| compound | symmetry | system | method | result |
|---|---|---|---|---|
| orthorhombic ZrCa2S4 | Pbam, #55 | at a temperature of 300 K | r²SCAN | lattice thermal conductivity 2.6 W/m·K; phonon thermal conductivity of the isotopically pure crystal 2.6 W/m·K; phonon thermal conductivity for a grain size of 100 nm 2.0 W/m·K; thermal diffusivity due to phonons 1.5 mm²/s; CV per unit volume 1.66 MJ/(m³ K); heat-capacity-weighted relative anharmonic linewidth (% of phonon frequency) 4.1 |
| rhombohedral V2NbTaO6 | R3, #146 | - | r²SCAN+U and HSE06 | centre of the most intense infrared absorption band 461 cm^-1; intensity of the strongest IR band 2189 km/mol; combined IR intensity of all vibrational modes 9780 km/mol; highest polar LO phonon frequency 677 cm^-1 |